[detailed balance with unit sticking on r2SCAN+rVV10//rev-vdW-DF2] Mo(PF3)6 surface species on a Mo3Si(110) slab with silicon termination (remark: the same calculation in rev-vdW-DF2 missed its lab check on binding energies): log10(k_des/s⁻¹) at 200 °C = 12.1, log10(k_des/s⁻¹) at 300 °C = 13.1, log10(k_des/s⁻¹) at 400 °C = 13.8
[transition-state theory on optB88-vdW//r2SCAN+rVV10] amorphous Al2O3 with 7.2 OH/nm², reaction O-H* + MoO2Cl2 → O-MoO2Cl* + HCl at a full inhibitor layer of dichlorodimethylsilane (bound by SiMe2Cl2 + H* → SiC2H6Cl* + HCl; 3.6 per nm²), less one molecule per cell,, 1.11 nm² cell, gas at 10 Pa (remark: not checked against measurements; one patch of a glass that a learned potential made; the slab has a lower form; with estimated vibrations): Arrhenius activation energy at 400 °C, relative to the adsorbed state = 1.25 eV, log10(k/s⁻¹) from the adsorbed state at 400 °C = 2.1, log10 of the backward rate constant (s⁻¹) at 400 °C = 10.7, lg of the reactive collision probability at the surface at 400 °C = -9.5
[ωB97M-V//ωB97X-D3(BJ)] vapor-phase SiH4 addition to OsO4 producing OsH(O)3(SiH3O) (remark: not checked against measurements): 298 K activation enthalpy for the singlet channel measured from the separated-reactant asymptote = 137.3 kJ mol⁻¹
[r2SCAN] O vacancy with added F near the interface of Al2O3 on Al0.25Ga0.75N(0001), 0.8 Å into the amorphous Al2O3 from interface 1, the Ga face, (0001), of Al0.25Ga0.75N against Al2O3 (remark: one site in one model; not checked against measurements): binding energy Eb referenced to an isolated F atom, positive for a bound state, with the defect charge unchanged at +1 = 6.67 eV, energy cost of removing the bound F as a free atom with EF at the conduction band edge of Al0.25Ga0.75N = 5.52 eV